{"formula": "amorphous InGaZnO4 generated with a cooling rate of 270 K/ps", "case": "Zn atom (neighbours O at 1.89, 2.06, 2.17 and 2.19 Å; nearest metal Zn at 2.96 Å; 4.45 Å from the defect) at an O vacancy (charge +1; the missing O was bonded to 3 In and 1 Ga; nearest metals In at 1.5 Å, In at 2.1 Å, In at 2.4 Å, Ga at 2.8 Å and In at 3.6 Å)", "xc": "LAK on r2SCAN geometries", "remark": "a learned potential made the glass; this form is never the stable one in HSE06", "net s spin on the atom (in its PAW sphere) [electrons]": 0.004, "net p spin on the atom (in its PAW sphere) [electrons]": 0.002, "net d spin on the atom (in its PAW sphere) [electrons]": 0.001}